crystal; space group; experiment; functional; density-of-states mass of the electrons [mₑ]; electron mass in the lightest direction [mₑ]; electron mass in the heaviest direction [mₑ]; electrons' distance to the next band at their edge [eV]; density-of-states mass of the holes [mₑ]; hole mass in the lightest direction [mₑ]
Ag2Se (disilver selenide); Pbcm, orthorhombic; Ag2Se (P212121): electron mass 0.12 m_e, hole mass 0.54 m_e; r2SCAN meta-GGA; 0.73; 0.25; 0.43; 0.51; 1.69; 0.61
K2AgAsCl6; Fm-3m, cubic; -; r²SCAN+rVV10; 0.89; 0.36; 0.36; 2.37; 1.00; 0.38